When monolayer GaSe-type AlS on a polar monolayer of α-In2Se3 (2×2 on √3×√3 cells, rotated by 30°, the polar layer strained to fit, as the polar layer's dipole switches from away from GaSe-type AlS to toward it) is calculated with HSE06-D3(BJ) on r2SCAN+rVV10 geometries (remark: not checked against measurements), the area-normalised change in total energy is 0.57 meV Å⁻² and the change in electrostatic potential difference (top vacuum minus bottom vacuum) is 2.672 V.

When a van der Waals heterostructure of monolayer SnSe2 on polar monolayer Ga2Se3 (α-In2Se3 structure) (1×1 on 1×1 cells, the polar layer strained to fit, as the polar layer's dipole switches from away from SnSe2 to toward it) is calculated with rev-vdW-DF2 (remark: not checked against measurements; rough, as the gap is nearly or fully closed), the area-normalised change in total energy is 1.21 meV Å⁻², the change in ΔE_V (E_V of SnSe2 minus E_V of the polar layer) is -0.862 eV, the ΔCBO (SnSe2 CBM − polar-layer CBM) is -1.135 eV and the change in the mean on-site electrostatic potential of SnSe2 referenced to that of the polar layer is 0.794 V.

When a WS2 monolayer on a polar CuInP2S6 monolayer (2×2 on 1×1 cells, the polar layer strained to fit, as the polar layer's dipole switches from away from WS2 to toward it) is calculated with HSE06-D3(BJ) on r2SCAN+rVV10 geometries (remark: not checked against measurements; probably too large, from the D3 term), the area-normalised change in total energy is -3.95 meV Å⁻².

When a van der Waals heterostructure of monolayer BN on polar monolayer Al2Se3 (α-In2Se3 structure) (√7×√7 on √3×√3 cells, rotated by 11°, the polar layer strained to fit, as the polar layer's dipole switches from away from BN to toward it) is calculated with rev-vdW-DF2 (remark: not checked against measurements), the area-normalised change in total energy is 0.34 meV Å⁻², the change in electrostatic potential difference (top vacuum minus bottom vacuum) is 3.358 V, the change in ΔE_V (E_V of BN minus E_V of the polar layer) is -1.672 eV and the change in the mean on-site electrostatic potential of BN referenced to that of the polar layer is 1.663 V.

We ran r2SCAN+rVV10 on a van der Waals heterostructure of monolayer WSe2 on polar monolayer Ga2Se3 (α-In2Se3 structure) (2×2 on √3×√3 cells, rotated by 30°, the polar layer strained to fit, as the polar layer's dipole switches from away from WSe2 to toward it) (remark: not checked against measurements) and found that its area-normalised change in total energy is 0.90 meV Å⁻², its change in ΔE_V (E_V of WSe2 minus E_V of the polar layer) is -1.158 eV, its ΔCBO (WSe2 CBM − polar-layer CBM) is -1.142 eV and its change in the mean on-site electrostatic potential of WSe2 referenced to that of the polar layer is 1.149 V.

We ran optB86b-vdW on a van der Waals heterostructure of monolayer GaS on polar monolayer Ga2S3 (α-In2Se3 structure) (1×1 on 1×1 cells, the polar layer strained to fit, as the polar layer's dipole switches from away from GaS to toward it) (remark: not checked against measurements) and found that its area-normalised change in total energy is 0.57 meV Å⁻², its change in electrostatic potential difference (top vacuum minus bottom vacuum) is 2.822 V and its change in the mean on-site electrostatic potential of GaS referenced to that of the polar layer is 1.389 V.

When a van der Waals heterostructure of monolayer MoSe2 on polar monolayer In2S3 (α-In2Se3 structure) (2×2 on √3×√3 cells, rotated by 30°, the polar layer strained to fit, as the polar layer's dipole switches from away from MoSe2 to toward it) is calculated with HSE06-D3(BJ) on r2SCAN+rVV10 geometries (remark: not checked against measurements), the area-normalised change in total energy is 1.17 meV Å⁻².

We ran optB86b-vdW on a van der Waals heterostructure of monolayer SnS2 on polar monolayer Ga2S3 (α-In2Se3 structure) (1×1 on 1×1 cells, the polar layer strained to fit, as the polar layer's dipole switches from away from SnS2 to toward it) (remark: not checked against measurements) and found that its area-normalised change in total energy is 0.68 meV Å⁻², its change in electrostatic potential difference (top vacuum minus bottom vacuum) is 2.674 V, its change in ΔE_V (E_V of SnS2 minus E_V of the polar layer) is -1.334 eV, its ΔCBO (SnS2 CBM − polar-layer CBM) is -1.513 eV and its change in the mean on-site electrostatic potential of SnS2 referenced to that of the polar layer is 1.296 V.